Calculated properties

Compound	Symmetry	Theory	Energy of mixing from Si and Ge in the P63/mmc structure [meV/atom]
ordered Si0.5Ge0.5	Cmc21, orthorhombic	Tersoff (force field)	8.960